Simulation summary

| compound | symmetry | case | functional | remark | result |
|---|---|---|---|---|---|
| amorphous InGaZnO4 (cooled at 3 K/ps) | - | O atom (bonded to 1 In and 3 Zn; 2.66 Å from the defect) at interstitial H (charge +1; as a hydroxyl; nearest metals Ga at 2.4 Å, Zn at 2.5 Å, In at 2.6 Å, In at 3.1 Å and Zn at 3.1 Å) | HSE06 on r2SCAN geometries | such values missed their lab check; a learned potential made the glass | quadrupole coupling C_Q of ¹⁷O 3.28 MHz |
| tungsten carbide (WC) | P-6m2 | In diffusing by the vacancy mechanism, substitutional on the C site, paired with a C vacancy, chemical potentials limited by the elemental phases or spontaneous vacancy formation, competing compounds neglected | r2SCAN | this method missed its lab check; an upper bound; diffusion in real samples may be far faster | activation energy of diffusion with equilibrium vacancies (W-rich) 5.03 eV; activation energy of diffusion with equilibrium vacancies (C-rich) 5.49 eV |
| otherwise Cl-covered Si(001)-2×1 | - | reaction PH2C(CH3)3(g) → PH2* + C(CH3)3* (dissociative adsorption) at the two atoms of one dimer (bare Si and bare Si), 2.36 nm² cell | rev-vdW-DF2//r2SCAN+rVV10 | not checked against measurements | adsorption energy before reaction (negative if bound) -1.91 eV; reaction energy (from the separated reactants to the product) -2.24 eV |
| the aqueous cleavage of the Si-Si bond of SiH(SiH3)F-SiH3 (a cluster model of silicon) by NH2O⁻ | - | 3 further explicit waters, etchant at 1 mol/L, associative path | DLPNO-CCSD(T)/CBS//B3LYP-D4 plus ωB97M-V/SMD solvation | this method missed its lab check; in ωB97M-V/SMD it lies below a neighboring minimum, so is no barrier from that side | Gibbs energy of the fourth transition state relative to the separated reactants (H transfer, 25 °C) 23.8 kJ/mol |
| clean Cu(111) | - | O atom (bonded to C; one of 3 alike) of intact adsorbed tricarbonyl(1,3-cyclohexadiene)ruthenium, at a coverage of 1.14/nm² | r2SCAN ΔSCF on r2SCAN+rVV10 geometries | its lab check passed, but had no case like this; partly dissociated, with a bond stretched by over 18%; at best metastable, as a reacted form is lower | core-level O 1s binding energy (from the Fermi level, calibrated to one measured line) 531.93 eV |
| amorphous InGaZnO_x (In/Ga/Zn molar ratio 1/1/4) | - | Zn atom (bonded to 4 O at 1.95 to 2.05 Å) (the 2nd highest in coupling of 3 such), pristine, quenched model 5 | HSE06 on r2SCAN geometries | such values missed their lab check; a learned potential made the glass; the sign means little, as η is near 1 | quadrupole coupling C_Q of ⁶⁷Zn 14.7 MHz |
| Si transport along the coincidence interface of Mo(110) with TaN(0001) of WC type, Ta-terminated | - | 15:14 coincidence cell, rotation angle 0.4°, TaN strained by 1.4% and -0.7% | PBEsol | the same calculation in r2SCAN missed its lab check; an idealized interface; may depend on the cell's width | activation energy in the easiest direction minus the bulk's -0.08 eV; activation energy in the easiest direction minus the bulk's, plus the segregation energy -0.43 eV |
| reaction Ni(CH2CHCH2)(Cp)* + H* → Ni(CH2CHCH2)* + CpH* on Al-terminated NiAl(100) | - | - | harmonic transition-state theory on rev-vdW-DF2 | this method missed its lab check on barriers; only an estimate, as no saddle converged | log10 of the forward rate constant in s⁻¹ (200 °C, per site at unit coverages) 3.2; log10 of the forward rate constant in s⁻¹ (300 °C, per site at unit coverages) 4.9; log10 of the forward rate constant in s⁻¹ (400 °C, per site at unit coverages) 6.2; log10 of the backward rate constant in s⁻¹ (300 °C, per site at unit coverages) -2.3 |
| HZO (HfZrO4) | Pc | complex of Al substituting for Zr and La substituting for Zr, polar orthorhombic phase, Hf and Zr in alternate (001) planes, charge -1, spin 1/2, about C1 symmetry, nucleus: O with 1 Al at 1.87 Å, 1 O at 2.09 Å, 1 Hf at 2.12 Å and 1 La at 2.46 Å, 2.09 Å from the atom with the most spin | DD-PBE0 on HSE06 geometries | this charge is never the stable one | isotropic ¹⁷O hyperfine coupling a -68.9 MHz; axial ¹⁷O hyperfine coupling b (A∥ = a + 2b) -71.8 MHz; quadrupole coupling eQVzz/h of ¹⁷O -6.73 MHz; net spin on the atom (in its Voronoi cell) 0.440 electrons |
| gaseous InCp3 | - | name: tris(cyclopentadienyl)indium | binary-encounter-Bethe (BEB) theory on Hartree-Fock orbitals with an ωB97M-V threshold | not checked against measurements | electron energy at the peak of the ionization cross section 73 eV |
| the reaction Ru(C6H6)(chd)* → Ru(C6H6)* + chd* on Ru(10-15) precovered with 5.9 O per nm² | - | 1.69 nm² cell, chd: 1,3-cyclohexadiene | harmonic transition-state theory on rev-vdW-DF2 | this method missed its lab check on clean surfaces' barriers; the layer rearranges into a higher form than its reference, and a lower one may exist; an adsorbate's ring lies on the surface, and has nearly left its metal; the barrier may be far too high, as the path may not begin at the reactant's lowest pose; the search may have missed a lower arrangement of the layer; no saddle was found on the path; may be too fast, as any rise to the separated fragments isn't counted | log10 of the forward rate constant in s⁻¹ (200 °C) 6.2; log10 of the forward rate constant in s⁻¹ (300 °C) 7.9; log10 of the forward rate constant in s⁻¹ (400 °C) 9.0 |
| pristine AlN(10-10) | - | Cl atom (bonded to Al of the surface) of reacted Si2Cl6 (split into Cl4Si2 (on Al and N) and 2 × Cl (on Al)), at a coverage of 1.08/nm² | r2SCAN+rVV10 | other products may be lower | bond length Cl-Al (to the surface) 2.17 Å; height above the adsorbate-free surface's top heavy atom 2.1 Å |
| amorphous In2O3 | - | O atom (bonded to 3 In; 3.10 Å from the defect) at an O vacancy with one H 2.1 Å away (charge -1; as H on metal; the missing O was bonded to 3 In; the metals nearest to the vacant site are In at 1.6 Å, In at 1.8 Å, In at 2.1 Å, In at 3.6 Å and In at 3.8 Å) | r2SCAN | not checked against measurements; a learned potential made the glass; it may ionize in a larger cell; metals trap two of the electrons, and in HSE06 such forms are almost never as stable as charge +1; without the cell's charged background, about 0.2 eV higher per unit of positive charge; with the core hole its sign may differ | initial-state O 1s binding-energy shift (relative to its element's mean in the defect-free film) -0.72 eV; initial-state O 1s binding-energy shift (relative to the same atom without the defect) -0.16 eV |
| cleavage of the Si–Ge bond by aqueous OH⁻ in the SiH2F-GeH3 cluster model of SiGe | - | 3 additional explicit water molecules, 1 M etchant, associative mechanism | ωB97M-V/C-PCM//B3LYP-D4 | this method missed its lab check; the change with temperature is unreliable; rough, as its top isn't a saddle; ωB97M-V's barriers for Ge and SiGe are far above those from measured etch rates | log10 of the Eyring rate per bond in s⁻¹ (80 °C, 1 mol/L of etchant) 5.8 |
| PtSi | Pnma | MnP-type structure, axes b < a < c, in tension along [100], other stresses relaxed | PBEsol | the same calculation in r2SCAN missed its lab check; in r2SCAN the structure is unstable, or nearly so, even before it's strained; earlier instabilities weren't tested | ideal tensile strength (first peak of the true stress) 12.5 GPa |
| reaction 2 Ni(iPr-dad)2(g) + SiHCl3(g) + 13 H2(g) → Ni2Si(s) + 16 C2H4(g) + 3 HCl(g) + 8 NH3(g) | - | iPr-dad: 1,4-diisopropyl-1,4-diazabutadiene | rev-vdW-DF2 | this method missed its lab check, putting depositions too far uphill | electronic reaction energy 6.77 eV; reaction free energy with each gas at 1 bar (200 °C) -2.96 eV; reaction free energy with each gas at 1 bar (300 °C) -5.15 eV; reaction free energy with each gas at 1 bar (400 °C) -7.27 eV |